outward hopping of atomic H at the Cu(111) facet, H_sub → H_ads between lowest-energy sites, starting depth ≤ 2.15 Å, weakest-bound of 8 adatoms per cell (15.8 nm⁻²), the rest coadsorbed by r²SCAN+rVV10 on rescaled rev-vdW-DF2 geometries (remark: not checked against measurements; metastable, as a structure with another adatom moved lies lower) => overall ΔE‡ (no ZPE correction) 0.12 eV
inward diffusion of N at the Mo(110) surface, the most weakly bound atom of an adsorbed layer of 5.3 N atoms/nm² (3 per cell), with the others left on the surface, from its most stable site on the surface to that up to 2.15 Å deep by r²SCAN+rVV10 on rescaled rev-vdW-DF2 geometries (remark: not checked against measurements) => overall ΔE‡ (no ZPE correction) 2.31 eV
(101) surface of α-cristobalite SiO2 with 4.9 Q³ silanols per nm², reaction O-SiI3* + H → O-SiI2* + HI (ligand's removal by a hydrogen atom; following O-H* + SiI4 → O-SiI3* + HI; the grafted Si is bonded to one O of the surface), 1.63 nm² supercell by rev-vdW-DF2//r²SCAN+rVV10 (remark: not checked against measurements; no saddle was found) => overall barrier height including desorption, max(E_j − E_i) over all states i and later states j 0.36 eV
mono-Cl-terminated Si(100)-(2×1) (one Cl bonded to each dimer atom), etch step (*Si)2(*SiCl)Si• + F2(g) → (*Si)2(*SiCl)SiF + F(g) (the dangling bond taking F from F2), 1.18 nm² surface cell by HSE06-D3(BJ)//r²SCAN+rVV10 with a ωB97M-V cluster correction (remark: r2SCAN+rVV10 missed its lab check on barriers; its electronic state is in doubt; no saddle was found; other bonds change too; semilocal DFT tends to lower or remove radicals' barriers) => highest overall barrier between any state and a later state, with the desorption step counted 3.41 eV
inward diffusion of H at the Si-terminated tetragonal WSi2(112) surface, the most weakly bound atom of an adsorbed layer of 9.7 H atoms/nm² (8 per cell), with the others left on the surface, from its most stable site on the surface to that up to 2.15 Å deep by BEEF-vdW on rescaled rev-vdW-DF2 geometries (remark: not checked against measurements) => overall ΔE‡ (no ZPE correction) 1.69 eV
outward hopping of atomic C at the Ir(111) facet, 1.7 C nm⁻², initial state: lowest-energy site 2.15–4.3 Å deep, final state: lowest-energy site ≤ 2.15 Å deep by RPBE on rescaled rev-vdW-DF2 geometries => overall ΔE‡ (no ZPE correction) 2.21 eV
β-Si3N4(0001) slab with 6.0 NH2 and 6.0 NH surface sites per nm², reaction N-SiH2I* + NH2 → N-SiH2(NH2)* + I (ligand's substitution by a radical; following N-H* + SiH2I2 → N-SiH2I* + HI; the grafted Si is bonded to one NH of the surface), 1.50 nm² supercell by RPBE//r²SCAN+rVV10 (remark: not checked against measurements; no saddle was found) => overall barrier height including desorption, max(E_j − E_i) over all states i and later states j 0.17 eV
chlorinated rutile TiO2(110), with 2.6 terminal Cl and 2.6 bridging Cl per nm², etch step *TiCl + *O + HF(g) + HF(g) → *TiCl-F + *O-H + HF(g) (HF splitting its H-F bond over TiCl and O, with a second HF as the proton's relay), 1.15 nm² cell by r²SCAN+rVV10 (remark: not checked against measurements; includes the strain of a crowded layer; no saddle was found; other bonds change too; sensitive to the slab's thickness; the barrier from the intact adsorbed state is unknown) => highest overall barrier between any state and a later state, with the desorption step counted 0.64 eV